Computed values

rev-vdW-DF2 gives an ordered monolayer of the carboxylic acid C19H38O2 (R-COOH → RCOO* + ½ H2, R = octadecyl) on bare (111)-oriented platinum surface (grafting density 5 molecules/nm², 1 per simulation cell) a tail gauche bond count of 0 per cell, an average number of bonds to the surface of 2 per molecule and an average O–Pt bond length (molecule–surface) of 2.12 angstrom.

rev-vdW-DF2 gives an ordered monolayer of the alcohol C10H5F17O (R-OH → RO* + H*, R = 1H,1H,2H,2H-perfluorodecyl, H* on a surface anion) on clean alpha-Al2O3 (1-102) (grafting density 3.08 molecules/nm², 3 per simulation cell) a tail gauche bond count of 1 per cell, an average number of bonds to the surface of 1.33 per molecule, an average O–Al bond length (molecule–surface) of 1.79 angstrom and an adsorbate–surface F–Al bond length of 2.06 angstrom.

rev-vdW-DF2 gives an ordered monolayer of the amine C4H11N (R-NH2 → RNH2*, R = butyl) on bare wurtzite ZnO(10-10) (3.98 molecules per nm², 2 per cell) a tail gauche bond count of 0 per cell, an average number of bonds to the surface of 1 per molecule and an average N–Zn bond length (molecule–surface) of 2.08 angstrom.

rev-vdW-DF2 gives an ordered monolayer of the thiol C18H38S (R-SH → RS* + ½ H2, R = octadecyl) on bare WC(0001), ending in W (grafting density 3.9 molecules/nm², 2 per simulation cell) a tail gauche bond count of 0 per cell, an average number of bonds to the surface of 3 per molecule and an average S–W bond length (molecule–surface) of 2.51 angstrom.

rev-vdW-DF2 predicts that an ordered monolayer of the aminosilane C16H37NSi (O-H* + R-SiMe2(NMe2) → O-SiMe2R* + HNMe2, R = dodecyl) on 4H-SiC(0001), with one OH on each top Si atom (2.44 molecules per nm², 1 per cell) (remark: on the hexagonally stacked one of this polytype's two terraces) has a tail gauche bond count of 0 per cell, an average number of bonds to the surface of 1 per molecule and an adsorbate–surface Si–O bond length of 1.68 angstrom.

rev-vdW-DF2 predicts that an ordered monolayer of the phosphonic acid C8H19O3P (R-PO(OH)2 → RPO3H* + H*, R = octyl, H* on a surface anion) on bare rutile GeO2(110) (3.74 molecules per nm², 2 per cell) (remark: sensitive to the slab's thickness; a proton has passed between the heads, so the equation gives their average form) has a tail gauche bond count of 0 per cell, an average number of bonds to the surface of 1.5 per molecule and an average O–Ge bond length (molecule–surface) of 1.96 angstrom.

rev-vdW-DF2 gives an ordered monolayer of the alcohol C10H5F17O (R-OH → RO* + H*, R = 1H,1H,2H,2H-perfluorodecyl, H* on a surface anion) on bare Ga2O3(010) in its β phase (grafting density 1.46 molecules/nm², 1 per simulation cell) (remark: includes a rearrangement of the surface) a tail gauche bond count of 0 per cell, an average number of bonds to the surface of 1 per molecule and an adsorbate–surface O–Ga bond length of 1.84 angstrom.

rev-vdW-DF2 predicts that an ordered monolayer of the carboxylic acid C13H23F3O2 (R-COOH → RCOO* + ½ H2, R = 12,12,12-trifluorododecyl) on bare (111)-oriented silver surface (grafting density 3.97 molecules/nm², 2 per simulation cell) has a tail gauche bond count of 0 per cell, an average number of bonds to the surface of 3 per molecule and an average O–Ag bond length (molecule–surface) of 2.39 angstrom.

rev-vdW-DF2 gives an ordered monolayer of the thiol C12H26S (R-SH → RS* + ½ H2, R = dodecyl) on uncoated TiC(100) substrate (grafting density 5.36 molecules/nm², 1 per simulation cell) a tail gauche bond count of 0 per cell, an average number of bonds to the surface of 3 per molecule, an adsorbate–surface S–C bond length of 1.83 angstrom and an average S–Ti bond length (molecule–surface) of 2.54 angstrom.

rev-vdW-DF2 predicts that an ordered monolayer of the phosphonic acid C4H11O3P (R-PO(OH)2 → RPO3H* + ½ H2, R = butyl) on bare Ru(10-10) (4.36 molecules per nm², 1 per cell) has a tail gauche bond count of 0 per cell, an average number of bonds to the surface of 2 per molecule and an average O–Ru bond length (molecule–surface) of 2.08 angstrom.

rev-vdW-DF2 predicts that an ordered monolayer of the phosphonic acid C6H6F9O3P (R-PO(OH)2 → RPO3H* + H*, R = 1H,1H,2H,2H-perfluorohexyl, H* on a surface anion) on uncoated AlN(10-10) substrate (grafting density 3.24 molecules/nm², 1 per simulation cell) (remark: protons moved, so the layer isn't quite the equation's product) has a tail gauche bond count of 0 per cell, an average number of bonds to the surface of 2 per molecule and an average O–Al bond length (molecule–surface) of 1.75 angstrom.

rev-vdW-DF2 gives an ordered monolayer of the alkyne C14H26 (R-C≡CH → RCC* + ½ H2, R = dodecyl) on bare (111)-oriented rhodium surface (grafting density 5.36 molecules/nm², 1 per simulation cell) a tail gauche bond count of 0 per cell, an average number of bonds to the surface of 5 per molecule and an average C–Rh bond length (molecule–surface) of 2.07 angstrom.

rev-vdW-DF2 predicts that an ordered monolayer of the carboxylic acid C12H22O2 (R-COOH → RCOO* + ½ H2, R = undec-10-enyl) on bare (110)-oriented tungsten surface (grafting density 3.54 molecules/nm², 1 per simulation cell) (remark: a carboxylate has bent over, and binds through its carbon too) has a tail gauche bond count of 0 per cell, an average number of bonds to the surface of 6 per molecule, an average O–W bond length (molecule–surface) of 2.19 angstrom and an average C–W bond length (molecule–surface) of 2.46 angstrom.

rev-vdW-DF2 gives an ordered monolayer of the phosphonic acid C12H27O3P (R-PO(OH)2 → RPO3H* + H*, R = dodecyl, H* on a surface anion) on bare tetragonal SrTiO3(001), TiO2-ended (grafting density 3.3 molecules/nm², 1 per simulation cell) a tail gauche bond count of 0 per cell, an average number of bonds to the surface of 2 per molecule and an average O–Ti bond length (molecule–surface) of 2.00 angstrom.

rev-vdW-DF2 predicts that an ordered monolayer of the alcohol C10H5F17O (R-OH → RO* + ½ H2, R = 1H,1H,2H,2H-perfluorodecyl) on bare Ir(111) (2.24 molecules per nm², 1 per cell) has a tail gauche bond count of 0 per cell, an average number of bonds to the surface of 1 per molecule and an adsorbate–surface O–Ir bond length of 1.99 angstrom.

rev-vdW-DF2 predicts that an ordered monolayer of the thiol C11H24S (R-SH → RS* + ½ H2, R = undecyl) on bare RuAl(110) (3.19 molecules per nm², 2 per cell) (remark: r2SCAN+rVV10's magnetism here may be an artefact) has a tail gauche bond count of 0 per cell, an average number of bonds to the surface of 2 per molecule and an average S–Ru bond length (molecule–surface) of 2.33 angstrom.